Within DFT (LDA), a sheet of ReSTe in R3m (2 layers) is found to have a density of states N(E) averaged over approximately EF ± 0.2 eV of 0.823 states/eV per atom.

Within DFT-PBEsol, a (110) film of CdZnTe2 (about 9 Å thick, with S for the outermost Te) is found to have an E_vac − E_CBM of 4.46 eV.

Bi substituting for Mg in MgCdTe2 in P3m1 (1 in 9) was studied in HSEsol, where its calculated largest eigenvalue gap in the neighborhood of the Fermi level equals 1.713 eV, its calculated energy gap between occupied and unoccupied states equals 0.000 eV and its largest on-site spin moment equals 0.033 μ_B.

A molybdenum-for-osmium substitution in orthorhombic osmium diboride (1 in 8) was studied in DFT-PBE (remark: doubtful: it includes the strain energy of another functional's geometry), where its ΔE_sub equals -0.85 eV.

rhombohedral Nb3CP2 in No. 155 was studied in DFT-r2SCAN (remark: doubtful), where its density of states N(E) averaged over approximately EF ± 0.4 eV equals 0.583 states/eV per atom.

Within DFT-r2SCAN, a (001) slab of silica (about 8 Å thick, with Hf for the outermost Si) is found to have an ionisation energy of 2.71 eV.

hexagonal Lu3Sc5Te in No. 189 was studied in WC (remark: doubtful: it includes the strain energy of another functional's geometry), where its formation energy referenced to the P-62m phases of Lu8Te and Sc8Te equals 0.264 meV per atom.

A neutral vacant silicon site (next to 1 Ge, 1 Si and 2 Sn) in trigonal Sn2GeSi9 in No. 157 (36-atom cell, from the pure elements) was studied in PET-MAD-S 1.6 (machine-learned potential), where its energy of formation equals 2.18 eV.

Within PET-OMat-S (machine-learned potential), Zn substituting for Ga in GaAl3N4 in P3m1 (1 in 4) is found to have a ΔE_sub of 2.07 eV.

Within PET-OMAD-S (machine-learned potential), orthorhombic TiSnAs2Te2 in No. 44 is found to have a Hill-averaged shear modulus GH of 14.51 GPa and an E_VRH of 40.24 GPa.

Cl substituting for Se (site 3 of 3) in In2Ga2Se3Te in P3m1 (1 in 12) was studied in PET-OMAD-S+D3(BJ) (machine-learned potential), where its ΔE_sub equals -0.06 eV.

Within DFT-PBEsol, scheelite-type rubidium pertechnetate is found to have a mean clamped-ion dielectric constant of 2.744, a directionally averaged long-wavelength refractive index of 1.657 and a double refraction (ne − no) of 0.028.

Within DFT-PBEsol, substitutional aluminum in c-silicon (3.12% Al) is found to have a calculated largest eigenvalue gap in the neighborhood of the Fermi level of 0.392 eV and a calculated energy gap between occupied and unoccupied states of 0.000 eV. When undoped Si (cubic, Fd-3m) is measured, the band gap is 1.12 eV (298 K).

Sc substituting for Ti in HfTiO4 in Pmn21 (1 in 4) was studied in DFT-PBEsol, where its a-axis length equals 3.925 Å, its b equals 6.323 Å, its lattice constant c equals 9.244 Å, its avg. dopant–NN distance (5 neighbors) equals 2.041 Å and its volumetric strain based on volume per atom equals 2.623 %.

Within PET-OMat-S (machine-learned potential), cubic ordered CaTe0.75Se0.25 in No. 221 is found to have an E_form of -1.72 eV/atom.

A neutral vacant zinc site (site 5 of 5) in 15R-zinc sulfide (40-atom cell, S-rich) was studied in PET-MAD-S 1.6 (machine-learned potential), where its energy of formation equals 2.64 eV.